Computed values

B_Si substitutional defect at a 30° Shockley partial with C core in SiC [F-43m, cubic] (Burgers vector 1/6⟨112⟩, line along ⟨110⟩, glide plane (111), core structure: glide set, with its core atoms paired along the line, one defect per 12.3 Å of line) was studied in r²SCAN, where its d_NN(B), bulk, q = -1 equals 1.77 Å and its Lowdin charge of B, bulk defect in charge state -1 equals 0.10 e.